Simulation summary

crystal  case  theory  remark  log10 of the forward rate constant in s⁻¹ (200 °C)  log10 of the forward rate constant in s⁻¹ (300 °C)  log10 of the forward rate constant in s⁻¹ (400 °C)
the reaction (CH3)2NNH2* → N(CH3)2* + NH2* on Ru(0001) precovered with 2.5 acac per nm²  1.59 nm² cell, acac: acetylacetonate  harmonic transition-state theory on optB88-vdW//rev-vdW-DF2  the same calculation in rev-vdW-DF2 missed its lab check on clean surfaces' barriers; may be too fast, as any rise to the separated fragments isn't counted  10.0  10.6  11.0